DFT results

When an ordered monolayer of C6H6O (R-OH → RO* + H*, R = phenyl, H* on a surface anion) on clean (110) facet of RuO2 (3.4 molecules per nm², 2 per cell) is calculated with r2SCAN+rVV10 on rev-vdW-DF2 geometries (remark: not checked against measurements; r2SCAN+rVV10's magnetism here may be an artefact), the φ (uncoated substrate) is 5.62 eV.
We ran BEEF-vdW on rev-vdW-DF2 geometries on an ordered monolayer of the phosphonic acid C18H39O3P (R-PO(OH)2 → RPO3H* + ½ H2, R = octadecyl) on adsorbate-free Al(111) surface (4.15 molecules per nm², 2 per cell) (remark: not checked against measurements) and found that its φ (uncoated substrate) is 4.27 eV.
When an ordered monolayer of the carboxylic acid C11H5F17O2 (R-COOH → RCOO* + ½ H2, R = 1H,1H,2H,2H-perfluorodecyl) on adsorbate-free Cu(110) surface (3.72 molecules per nm², 2 per cell) is calculated with rev-vdW-DF2 (remark: not checked against measurements), the φ (uncoated substrate) is 4.73 eV.